According to HSE12s, Nb3B4 [C2/m] has an electronic density of states near the Fermi level (within about 0.4 eV) of 0.252 states/eV per atom.
At the r2SCAN+SOC level, Ti_Zr (site 3 of 3) in ordered Hf0.375Zr0.625N [R-3m] (substitution level 1/10) (remark: doubtful: it includes the strain energy of another functional's geometry) shows an energy of substitution of 0.35 eV.
According to MEAM (force field), a (11-20) slab of PdNi3 [R-3m] (film 5.1 angstroms in thickness) has a surface energy σ of 1.78 J m-2.
According to r2SCAN meta-GGA, Sn_Si (site 3 of 4) in ordered Ge0.25Si0.75 [P-4m2] (substitution level 1/24) has a lattice parameter along the a axis of 3.912 angstrom, a lattice parameter c of 11.04 angstrom, an average bond length at the dopant site (4 nearest neighbors) of 2.539 angstrom and a relative variation of the volume per atom of 1.866 %.
At the rev-vdW-DF2 level, neutral Ti_Hf in Hf2TiSi2 [P4/mbm] (cell size N_atoms = 30) shows an electronic density of states near the Fermi level (within about 0.4 eV) of 0.806 states/eV per atom.
At the r2SCAN+rVV10 level, the (010) surface of RhSbO4 [P21/c] (9.2 Å film) shows a surface energy σ of 1.82 J m-2.
At the r2SCAN meta-GGA level, Li_Ag (next to 8 Ag and 4 Ga) in ordered Ag3Ga0.5Al0.5 [P4/mmm] (substitution level 1/24) shows a lattice parameter along the a axis of 4.063 angstrom, a lattice parameter c of 8.076 angstrom, an average bond length at the dopant site (12 nearest neighbors) of 2.852 angstrom and a relative variation of the volume per atom of -0.671 %.
At the DFT-LDA level, TaW3 [Immm] shows an electronic density of states near the Fermi level (within about 0.2 eV) of 0.378 states/eV per atom and a mean Fermi speed of 7.861 10⁵ m/s.
At the DFT (PBEsol) level, a (11-20)-cut slab of Ca2Mg2Cu (≈8-Å-thick layer with the outermost Ca substituted by Ba, indices in the ordered crystal's lattice basis) shows a mean NN distance of 2.766 angstrom, a vertical height h between the lowest and highest atoms of 6.173 angstrom and a distance from a substituted site to the nearest host atom in the film of 3.054 angstrom.
At the DFT (PBEsol) level, neutral F_i in SrRhO6I [P312] (27-atom supercell, referenced to the pure elements) shows a defect formation energy of -0.48 eV.
According to r2SCAN meta-GGA, LaTl2P2S7 [C2/m] has a calculated largest spacing between adjacent energy levels near the Fermi level of 2.465 eV and a calculated HOMO-LUMO gap of 2.465 eV.
According to r2SCAN meta-GGA, a (100) slab of NbW8 [I4/mmm] (film 14.3 angstroms in thickness) has a surface energy σ of 4.35 J m-2.
According to TM, Al-site vanadium in cubic double perovskite strontium aluminum tantalate (substitution level 1/4) has a total spin magnetic moment of the cell of 1.999 Bohr magnetons and a largest on-site spin moment of 1.602 Bohr magnetons.
At the r2SCAN meta-GGA level, Ni9ZnGa2 [P4/mmm] shows an electronic density of states near the Fermi level (within about 0.4 eV) of 0.727 states/eV per atom, a spin polarisation near the Fermi level of -52.65 % and a largest on-site spin moment of 0.499 Bohr magnetons.
At the DFT (PBEsol) level, Fe_Co (site 3 of 5) in Ir2Rh3Co5 [P3m1] (x_Fe = 6.67%) shows a lattice parameter along the a axis of 2.626 angstrom, a lattice parameter c of 20.65 angstrom, an average bond length at the dopant site (12 nearest neighbors) of 2.539 angstrom and a relative variation of the volume per atom of 0.187 %.
At the MGGAC level, the (100) surface of CsLiI2 [Immm] (11.7 Å film) shows an electron affinity of 0.84 eV.
According to rVV10, neutral Va_W in ZrW2MoS8 [Cm] (cell size N_atoms = 24) (remark: doubtful: it relaxed to a cell whose proportions differ from the given one's by over 8%) has an electronic density of states near the Fermi level (within about 0.4 eV) of 0.479 states/eV per atom.
According to r2SCAN+D3(BJ), a (100) slab of ScPd5Ag2 [I4/mmm] (film 9.9 angstroms in thickness) has an electronic density of states near the Fermi level (within about 0.2 eV) of 0.445 states/eV per atom.
At the r2SCAN meta-GGA level, a (001) slab of LaPt2Ge [Pnma] (film 8.8 angstroms in thickness) shows a work function φ of 3.29 eV.
At the r2SCAN+SOC level, a (10-10) slab of Hf3AuCu2Zn3 [P-62m] (film 6.0 angstroms in thickness) shows a work function φ of 3.95 eV.
According to r2SCAN meta-GGA, TaV2Co5 [I4/mmm] (remark: doubtful: it includes the strain energy of another functional's geometry) has a ΔHf of -0.03 eV per atom.
According to MACE-MPA-0 (machine-learned potential), a (100) slab of SrIr2SnSb [P4/nmm] (film 4.4 angstroms in thickness) has a surface energy σ of 0.77 J m-2.
At the HSE06 hybrid DFT level, the (001) surface of IrPt [I41/amd] (11.6 Å film) shows a work function φ of 5.78 eV.
At the r2SCAN meta-GGA level, N_S (site 5 of 7) in Cd2Zn5S7 [R3m] (substitution level 1/21) shows an energy of substitution of 3.84 eV.
At the r2SCAN+rVV10 level, PtNi2Te3SeS2 [P1] shows an electronic density of states near the Fermi level (within about 0.4 eV) of 0.419 states/eV per atom and a ΔH_mix relative to PtNi2Te3Se3 (R3) and PtNi2Te3S3 (R3) of 1.649 meV/atom.
According to r2SCAN meta-GGA, Gd_Nb in A15 Nb3Pt (substitution level 1/24) has an electronic density of states near the Fermi level (within about 0.4 eV) of 0.966 states/eV per atom, a spin polarisation near the Fermi level of 0.07 %, a total spin magnetic moment of the cell of 6.656 Bohr magnetons and a largest on-site spin moment of 7.089 Bohr magnetons.
At the BEEF-vdW level, neutral H_i in Sc3Au2CuZn3 [P31m] (27-atom supercell, referenced to the pure elements) (remark: doubtful: it includes the strain energy of another functional's geometry) shows a defect formation energy of 0.23 eV.
According to r2SCAN+rVV10, Co_Ni in Y5NiPb3 [P63/mcm] (substitution level 1/4) has an electronic density of states near the Fermi level (within about 0.4 eV) of 0.629 states/eV per atom.
At the EAM (force field) level, Pt3Cu2Al2 [R3m] (remark: doubtful: it relaxed to a cell whose proportions differ from the given one's by over 8%) shows a C44 of 38.40 GPa and a νH of 0.363.
At the HSE12s level, a neutral Ge vacancy in WCoGe2Si2 [P4/mmm] (24-atom cell) shows an electronic density of states near the Fermi level (within about 0.4 eV) of 0.180 states/eV per atom.
According to PET-OMat-S (machine-learned potential), Zr3TaW8 [P3m1] has a volume per atom of 18.4 Å³/atom.
At the DFT (PBEsol) level, Cu3CaYS4 [P-43m] (remark: doubtful) shows a hole effective mass (harmonic mean over directions) of 0.975 mₑ.